GaAlAs$_2$ (P-4m2) with a substitutional C concentration of 3.4×10²⁰/cm³ (3.12% of Ga lattice sites), ordered alloy host, periodically repeated neutral impurities of -42m point symmetry, r2SCAN lattice of the dopant-free host by DFT-r2SCAN (remark: not checked against measurements) => average C nearest-neighbor distance 2.165 Å, C off-center displacement 0.00 Å, ⟨d$_{NN}$⟩ of the replaced atom in the pure host 2.460 Å